DFT results

According to r2SCAN on PBEsol geometries, randomly placed Zr vacancies in Al3Zr (I4/mmm) (D023 structure, 12.0 per 100 lattice sites, or 48% of the Zr sites) (remark: a cell changed shape, which a film might not allow) has a N(EF) of 0.36 states/(eV atom).